Simulation summary

rhombohedral antimony
functional: vdW-DF2
remark: doubtful: it relaxed to a cell whose proportions differ from the given one's by over 8%
calculated VBM–CBM gap: 0.00 eV
expt.: Sb (amorphous): band gap 0.1 eV

PtPd₂Ni₃Si₃ [Pm], under biaxial strain of -2% in the (001) plane
functional: DFT (PBE)
calculated VBM–CBM gap: 0.00 eV